First-principles data

Compound  Symmetry  Case  Theory  Remark  Result
am-Ga2O3  -  O atom (neighbours Ga at 1.86 Å (which has 4 O), Ga at 1.87 Å (5 O), Ga at 1.93 Å (5 O)), pristine, quenched model 4, 1 eV broadening, energies calibrated against the measured ZnO peak  r2SCAN with half a core hole  not checked against measurements; a learned potential made the glass  O K-edge absorption intensity at the top of peak 1 of 2 (as a cross section) 1.42 Mb; O K-edge XAS intensity at the top of peak 2 of 2 (as a cross section) 1.07 Mb
process e⁻ + Cr(PF3)3 → Cr(PF3)2⁻ + PF3 (DEA, gas phase)  -  -  B2GP-PLYP-D3(BJ)//ωB97X-D3(BJ)  not checked against measurements; a ground state's spin is unsure  E_th (thermochemical, 0 K) -0.20 eV
gas-phase dissociation IrCp(C2H4) → Ir(C2H4) + Cp  -  -  r2SCAN-D4//ωB97X-D3(BJ)  not checked against measurements  bond dissociation energy D_0 3.82 eV
wurtzite-structure AlN with 41.7% of its cation sites occupied by Gd  -  0 GPa, Al28Gd20N48 quasirandom supercell, single configuration  r²SCAN  the same calculation in r2SCAN+rVV10 missed its lab check  k_t^2 11.3 %
dissociation of adsorbed MoOI3 into adsorbed MoI3 and O on Mo(110)  -  -  harmonic transition-state theory on rev-vdW-DF2  this method missed its lab check on barriers; further bonds break past the saddle  log10(k_f/s⁻¹) at 200 °C 11.9; log10(k_f/s⁻¹) at 300 °C 12.0; log10(k_f/s⁻¹) at 400 °C 12.1
polycrystalline bcc W interconnect line with a 2 nm nonconducting liner  -  aspect ratio of 2, T = 295 K, totally diffuse walls, grain length matching line width  LAK + a Boltzmann-Landauer line model  not checked against measurements; some of the line model's inputs missed their lab checks  line resistance (10 nm trench width) 4440 Ω/μm; line resistance (15 nm trench width) 948 Ω/μm; line resistance (20 nm trench width) 362 Ω/μm; line resistance (50 nm trench width) 25.5 Ω/μm
aniline adsorbed on hydroxylated monoclinic HfO2(-111), with 2.3 terminal OH, 2.3 bridging OH and 2.3 H2O per nm²  -  non-dissociative adsorption, θ = 0.76 nm⁻²  r2SCAN+rVV10  -  adsorbate net charge from Bader analysis 0.09 e; vacuum level shift ΔE_vac due to adsorption -0.46 eV
gaseous MoBr4  -  p = 10 Pa, p(N2) = 100 Pa  unimolecular rate theory on CCSD(T)//PBE0-D3(BJ)  the same calculation in ωB97M-V missed its lab check on main-group rates  decadic logarithm of the maximum total rate coefficient for single-step unimolecular decomposition in s⁻¹ at 100 °C -21.1; decadic logarithm of the maximum total rate coefficient for single-step unimolecular decomposition in s⁻¹ at 200 °C -13.7; decadic logarithm of the maximum total rate coefficient for single-step unimolecular decomposition in s⁻¹ at 300 °C -9.0; decadic logarithm of the maximum total rate coefficient for single-step unimolecular decomposition in s⁻¹ at 400 °C -5.8; lower bound on decomposition temperature T_dec, defined by a total one-step unimolecular rate of 0.01 s⁻¹ 585 °C
the reaction CHOH* → HCO* + H* on Si-terminated tetragonal MoSi2(112)  -  -  r2SCAN+rVV10//rev-vdW-DF2  the same calculation in rev-vdW-DF2 missed its lab check; the surface itself rearranges  energy barrier for the surface reaction from the adsorbed initial state 0.93 eV
the gas-phase ion-pair formation e⁻ + Htriaz → (CH3)2CHNN⁻ (as loosely held pieces) + NHiPr⁺ (rearranged) + e⁻  -  parent molecule: 1,3-diisopropyltriazene  r2SCAN-D4//ωB97X-D3(BJ)  not checked against measurements  E_th (thermochemical, 0 K) 6.14 eV
am-Al2O3 with a surface F concentration of 7.2 at./nm²  -  surface Al atom (bonded to 5 O, and to F of the adsorbate; 5.5 Å below the adsorbate-free surface's top heavy atom) beside reacted HF (split into F (on Al) and H (on O)), coverage = 0.90/nm2  PBEsol ΔSCF on r2SCAN+rVV10 geometries  its lab check passed, but had no case like this; one small patch, and a learned potential made the glass; the surface is metastable, as it has a lower form; other products may be lower  binding energy offset of the aluminum 2p3/2 photoemission peak from the substrate's own peak -0.02 eV
polar orthorhombic (Pca21) Hf0.5Zr0.5O2 with Ba on 9.38% of the cation sites and compensating vacancies on 4.69% of the O sites  -  0 GPa, Zr15Hf14Ba3O61 quasirandom supercell, single configuration  PBEsol  not checked against measurements; a more distorted form of the stress-free polar phase is lower  mean optical dielectric constant 5.21
single Ru adatom on Cu(110) with both in-plane lattice constants reduced by 3%  -  -  transition-state theory on RPBE with r2SCAN+rVV10's prefactor  not checked against measurements; the adatom is metastable, as it's lower once it enters or rearranges the surface; the prefactor is assumed, and may be tenfold off  surface exchange rate per path for the adatom at 25 °C 3.8e+09 s⁻¹; surface exchange rate per path for the adatom at 100 °C 1.4e+10 s⁻¹; surface exchange rate per path for the adatom at 250 °C 6.3e+10 s⁻¹
SrSnO3 crystallized in a perovskite lattice  -  Pnma structure fully optimized at 0 GPa, pseudocubic axes chosen so that a ≤ b ≤ c  PBEsol on r2SCAN+rVV10 geometries  not checked against measurements  mean Sr Born charge Z* parallel to a 2.50 e; mean Born effective charge Z*_bb of Sr 2.54 e; mean Born effective charge Z*_cc of Sr 2.54 e; mean Sn Born charge Z* parallel to a 4.29 e; mean Born effective charge Z*_bb of Sn 4.28 e; mean Born effective charge Z*_cc of Sn 4.28 e
hafnium zirconate  Pc  vacancy–nitrogen complex (V_O–N_O), polar orthorhombic phase, Hf and Zr in alternate (001) planes, charge 0, spin 1/2, on the O site with 1 Hf and 2 Zr at a mean 2.11 Å and the O site with 2 Hf and 2 Zr at a mean 2.19 Å, about C1 symmetry, nucleus: Hf with 6 O at 2.06 to 2.27 Å and 1 N at 2.15 Å, 6.1 Å from the atom with the most spin  DD-PBE0 on HSE06 geometries  the isotropic part lacks core polarization  ¹⁷⁷Hf isotropic hyperfine parameter a_iso 25.7 MHz; dipolar ¹⁷⁷Hf hyperfine coupling constant T (A∥ = a_iso + 2T) 0.91 MHz
gallium mononitride  -  vacancy–oxygen complex (V_Ga–O_N), charge -1, spin 1/2, about C1 symmetry, nucleus: N with 4 Ga at 1.94 to 1.96 Å, 2.97 Å from the atom with the most spin  r2SCAN on HSE06 geometries  in a test radical the isotropic part was over 25% off the all-electron value  isotropic part of the nitrogen-14 hyperfine tensor 4.61 MHz; ¹⁴N anisotropic hyperfine constant b (A∥ = a + 2b) 2.10 MHz
aqueous conversion of [ZrCl(OH)2(H2O)3]⁺ (distorted octahedral, singlet) to [ZrCl(OH)2(H2O)4]⁺ (capped octahedral, singlet)  -  balancing H2O in the liquid state  LC-ωPBE-D3(BJ)/SMD//B3LYP-D4 with no outer waters  not checked against measurements  ΔG° at 25 °C 28.4 kJ/mol
the gas-phase reaction Os(CO)5 → Os(CO)4 + CO  -  -  ωB97M(2)//PBE0-D3(BJ)  this method missed its lab check  enthalpy of bond dissociation at 298 K 178.8 kJ/mol
O2 interstitial in amorphous Ga-Zn oxide with a cation ratio of Ga:Zn = 2:1  -  charge 0, O2 molecule with spin multiplicity 3, neither oxygen atom bound to a metal  r²SCAN  a learned potential made the glass  bond distance R_O–O 1.206 Å; maximum harmonic wavenumber ν̃_max of the defect atoms, host held fixed 1595 1/cm; average partial charge of that oxygen from Bader analysis -0.03 e
elementary step *HCO → *CO + *H on the Ni/Si-terminated (010) facet of NiSi in the cell setting with b < a < c  -  -  rev-vdW-DF2  not checked against measurements  energy change of the surface reaction, each species adsorbed on its own 0.34 eV
a-InGaZnO4 (cooling rate 3 K/ps)  -  In atom (bonded to 4 O at 2.06 to 2.13 Å), melt-quench model no. 1, without defects  HSE06 on r2SCAN geometries  such values missed their lab check, which had only other elements; a learned potential made the glass; the sign means little, as η is near 1  ¹¹⁵In NMR quadrupolar coupling parameter C_Q -205 MHz
Cl substitutional for Al at the θ-CuAl2 (211) twin boundary  -  solute coverage of one atom per 0.74 nm²  r²SCAN  not checked against measurements  free-surface minus interface segregation energy per solute atom (Rice-Wang, negative = embrittling), with the solute at its as-cleaved surface site -1.86 eV; segregation-induced change in ideal work of fracture per unit area, solute staying at its as-cleaved site -0.40 J/m^2; FS segregation energy of the solute from a substitutional site in bulk CuAl2, solute remaining at the site exposed by cleavage (negative = bound) -2.55 eV
reaction Ru(PhEt)(chd)* → Ru(PhEt)* + chd* on Ru(0001) precovered with 10.1 H per nm²  -  1.59 nm² cell, PhEt: ethylbenzene, chd: 1,3-cyclohexadiene  harmonic transition-state theory on RPBE//rev-vdW-DF2  the search may have missed a lower arrangement of the layer; only an estimate, as no saddle converged; may be too fast, as any rise to the separated fragments isn't counted; the reactant is unbound in this method, so this means little  log10(k_f/s⁻¹) at 200 °C -16.5; log10(k_f/s⁻¹) at 300 °C -10.9; log10(k_f/s⁻¹) at 400 °C -7.0
B-substituted β-Ga2O3 (C2/m, B on Ga sites, B/(B+Ga) = 4.17 at.%, 1.6×10²¹ cm⁻³)  -  ordered array of neutral impurities, 4 nearest-neighbor O, pure host's r2SCAN lattice, local symmetry C_s, spin-orbit coupling neglected  LAK on r2SCAN geometries  not checked against measurements; another form is close in energy, and other methods may prefer it  calculated mean energy of the in-gap impurity band above the valence band maximum 0.13 eV; calculated offset from the valence band maximum to the bottom of the in-gap dopant band 0.05 eV; calculated upper edge of the dopant-induced band in the gap with respect to the valence-band maximum 0.15 eV; filling fraction of the dopant-induced band in the gap 100 %; B-projected weight of the in-gap impurity band 0.0 %; weight on the first coordination shell of B of the impurity band (IB) within the bandgap 57 %
gas-phase reaction HfCp2Cl2 + cyclo[NHSiH2NHSiH2] → Hf(NHSiH2NHSiH2Cl)Cp2Cl  -  second reactant: a molecular model of a silazane ring of two Si; surface modeled: silicon nitride  PBE0-D3(BJ)//ωB97X-D3(BJ)  not checked against measurements; a structure keeps a stray imaginary mode  298 K activation enthalpy for the singlet channel measured from the separated-reactant asymptote 8.7 kJ/mol
gaseous MoCp(OH)2⁺  -  singlet, cation of: (cyclopentadienyl)dihydroxomolybdenum  ωB97M-V//ωB97X-D3(BJ)  a ground state's spin is unsure  S–T gap E_triplet − E_singlet (without ZPVE) 0.20 eV
Be/Si co-substituted wurtzite AlN with cation-site fractions of 8.33% Be and 8.33% Si  -  0 GPa, Al40Be4Si4N48 quasirandom supercell, single configuration  r2SCAN+rVV10  -  ε_11^S (static, ⊥ c) 8.15; static dielectric tensor component ε_33 at fixed strain 9.72
Al3Pt5  Pbam  r²SCAN meta-GGA geometry, axes labelled b, a, c from longest to shortest  LAK + Boltzmann transport with a constant mean free path  not checked against measurements  transverse orbital magnetoresistance Δρ/ρ at Bλ = 100 T nm (averaged over three axes) 1.3 %; transverse orbital magnetoresistance Δρ/ρ at Bλ = 1000 T nm (averaged over three axes) 38 %; longitudinal orbital MR ratio [ρ(B) − ρ(0)]/ρ(0) at Bℓ = 100 T nm, three-axis mean 0.47 %; longitudinal orbital MR ratio [ρ(B) − ρ(0)]/ρ(0) at Bℓ = 1000 T nm, three-axis mean 9.7 %
gaseous MoCl4(OH)  -  name: tetrachloro(hydroxo)molybdenum  ωB97M-V//ωB97X-D3(BJ)  not checked against measurements  IE_ad 9.22 eV; vertical electron affinity EA_v 3.80 eV; electron affinity (adiabatic) 4.17 eV; vertical detachment energy (VDE) of the anion 4.44 eV
gaseous Ir(iPr-amd)  -  name: (N,N'-diisopropylacetamidinato)iridium  r2SCAN-D4//ωB97X-D3(BJ)  not checked against measurements; a ground state's spin is unsure  adiabatic electron affinity EA_ad (anion undergoes rearrangement) 0.83 eV; VDE (rearranged anion) 1.34 eV
dissociation step *CH2OH → *CH2 + *OH on the (211) facet of Ir  -  -  harmonic transition-state theory on rev-vdW-DF2  this method missed its lab check on barriers  log10(k_f/s⁻¹) at 200 °C 8.6; log10(k_f/s⁻¹) at 300 °C 9.5; log10(k_f/s⁻¹) at 400 °C 10.1; log10 of the reverse rate constant in s⁻¹ at 300 °C, per site at unit coverages 1.2
the gas-phase dissociative ionization e⁻ + TiF4 → TiF3 + F⁺ + 2 e⁻  -  -  r2SCAN-D4//ωB97X-D3(BJ)  not checked against measurements  E_th (thermochemical, 0 K) 23.54 eV